Simulation summary

| crystal | symmetry | method | result |
|---|---|---|---|
| Sc$_{4}$MgHf$_{2}$ intermetallic | R$\bar{3}$m | r²SCAN | nearest neighbours (Hf–Hf) 3.07 Å; nearest neighbours (Sc–Hf) 3.21 Å; nearest neighbours (Mg–Mg) 3.24 Å; nearest neighbours (Sc–Sc) 3.24 Å |
| Pt$_{5}$Zn$_{2}$Ga intermetallic | Pbam | r²SCAN | nearest neighbours (Pt–Ga) 2.56 Å; nearest neighbours (Pt–Zn) 2.65 Å |
| NaTl intermetallic | Cmcm | r²SCAN | nearest neighbours (Tl–Tl) 3.05 Å; nearest neighbours (Na–Tl) 3.15 Å |
| CaIr2Ga3 | Cmcm | r²SCAN | nearest neighbours (Ir–Ga) 2.47 Å; nearest neighbours (Ca–Ga) 3.06 Å |